H₆AlO₄I (C2/c, No. 15), substitutional mercury impurity at the aluminum site (Hg_Al), site fraction 1/4 | DD-PBE0 | theoretical widest gap near the Fermi level: 4.403 eV | theoretical gap between filled and empty levels: 1.998 eV | net spin moment of the cell: 1 μB | largest spin moment on one atom: 0.293 μB
Mo₂Pt₄Ni₃ (C2/m, No. 12) | rMS-RPBEl (remark: doubtful: it includes the strain energy of another functional's geometry) | energy of formation: -0.28 eV/atom
Cu₄TiTe₄ (I4̄2m, No. 121), neutral lithium at an interstitial site (Liᵢ), supercell size: 36 atoms, reference: pure elements | r²SCAN+D3(BJ) | defect formation energy: -0.45 eV
Ti₃TaIn₂ (P4/mmm, No. 123), substitutional vanadium impurity at the tantalum site, site fraction 1/4 | DFT-HSE06 | density of states within about 0.4 eV of the Fermi level: 0.490 states/eV per atom
Pb₂CdTe₃(001) (Immm, No. 71), t_film = 19.9 Å | r²SCAN+rVV10 | theoretical smallest direct gap: 0.500 eV
In₄SbP₃ (P4̄3m, No. 215) | MACE-MPA-0 (machine-learned potential) | bulk modulus: 59 GPa
α-germanium monosulfide | rev-vdW-DF2 | theoretical band gap: 1.08 eV; vs measured: band gap 1.6 eV
In5P2As3 (I-4m2), (100) surface, 8.5 Å film | DFT (LDA) (remark: doubtful: it includes the strain energy of another functional's geometry) | surface energy: 0.68 J/m2
Cs2HgF4 (I4/mmm), Rb substituting for Cs, 10% Rb | DD-r²SCANH | theoretical widest gap near the Fermi level: 6.038 eV | theoretical gap between filled and empty levels: 6.038 eV
MnCo₂Al (Fm3̄m, No. 225), substitutional magnesium impurity at the manganese site (Mg_Mn), site fraction 1/8 | DFT-PBEsol | substitution energy: 0.77 eV
Ca2Rh2Sb (C2/c), (100) surface, 14.4 Å film | PET-OMat-S (machine-learned potential) | surface energy: 1.00 J/m2
Pt₂AuAg₈ (C2/m, No. 12) | DFT-r2SCAN | lattice constant a: 14.69 Å | lattice constant b: 4.087 Å | lattice constant c: 6.368 Å | density: 13.01 g/cm³ | mean distance to the nearest neighbour: 2.832 Å | β of the conventional cell: 104.4 °